* TaZrN2 (P-62m): DFT (PBEsol) density of states within about 0.4 eV of the Fermi level 0.498 states/eV per atom, shear modulus (Hill average) 179.7 GPa, Young's modulus (Hill average) 447.4 GPa, elastic constant C11 528.8 GPa, elastic constant C12 187.8 GPa, elastic constant C13 116.7 GPa
* ZrTa₂Rh₉ (P3̄m1, #164), +2% [112̄0] uniaxial strain, lateral dimensions fixed: r2SCAN+SOC density of states within about 0.4 eV of the Fermi level 0.662 states/eV per atom
* Mo₃WIr₂Ni₂ (Fmm2, #42): r2SCAN meta-GGA density of states within about 0.4 eV of the Fermi level 0.703 states/eV per atom, highest zone-centre vibration of the computed cell 250.4 cm⁻¹, energy of mixing from Mo2IrNi and W2IrNi in the Pmmm structure -1.747 meV/atom
* In₂B₄As₃Bi₃ (P3m1, #156), in the In₂B₄As₃Sb₃ lattice: r2SCAN+SOC density of states within about 0.4 eV of the Fermi level 0.060 states/eV per atom
* NiAu₃Al₈ (Pm3̄m, #221): r2SCAN meta-GGA (remark: doubtful) density of states within about 0.4 eV of the Fermi level 0.294 states/eV per atom
* LuPd (P21/m): DFT (PBEsol) density of states within about 0.4 eV of the Fermi level 0.578 states/eV per atom
* Ni₃Sb (P6₃/mmc, #194): HSE06 hybrid DFT density of states within about 0.4 eV of the Fermi level 0.454 states/eV per atom, highest zone-centre vibration of the computed cell 257.3 cm⁻¹
* MnPt2Ni2 (C2/m): OFR2 density of states within about 0.4 eV of the Fermi level 1.136 states/eV per atom, spin polarisation near the Fermi level -22.39 %, largest spin moment on one atom 3.519 μB
* HfPd₅ (P2/m, #10): optB86b-vdW density of states within about 0.4 eV of the Fermi level 0.546 states/eV per atom
* Y₂PdPtAu₂Ag₂ (C222, #21): DFT (PBEsol) density of states within about 0.4 eV of the Fermi level 0.384 states/eV per atom, shear modulus (Hill average) 45.80 GPa, Young's modulus (Hill average) 123.1 GPa, highest zone-centre vibration of the computed cell 204.2 cm⁻¹, energy of mixing from YPdAuAg and YPtAuAg in the I-4m2 structure -1.154 meV/atom, Poisson's ratio (Hill average) 0.343
* YScSe₂ (Cm, #8): DFT (PBEsol) density of states within about 0.4 eV of the Fermi level 0.447 states/eV per atom
* TiS₂ (Cm, #8): rVV10 density of states within about 0.4 eV of the Fermi level 0.645 states/eV per atom, highest zone-centre vibration of the computed cell 383.1 cm⁻¹
* FeZn₃Te₄ (P4̄2m, #111): DFT-LDA density of states within about 0.4 eV of the Fermi level 0.404 states/eV per atom, largest spin moment on one atom 3.283 μB
* Mg₄Sc₄CoNi (Cmmm, #65): HSE06 hybrid DFT density of states within about 0.4 eV of the Fermi level 0.363 states/eV per atom, spin polarisation near the Fermi level 9.80 %, highest zone-centre vibration of the computed cell 270.1 cm⁻¹, largest spin moment on one atom 1.813 μB, energy of mixing from Mg2Sc2Co and Mg2Sc2Ni in the I4/mmm structure -5.496 meV/atom
* FeNi₂HgN (P4/mmm, #123): vdW-DF-C09 density of states within about 0.4 eV of the Fermi level 0.889 states/eV per atom, spin polarisation near the Fermi level -32.59 %, largest spin moment on one atom 2.260 μB
* AsSe (R-3m): vdW-DF3-opt2 density of states within about 0.4 eV of the Fermi level 0.604 states/eV per atom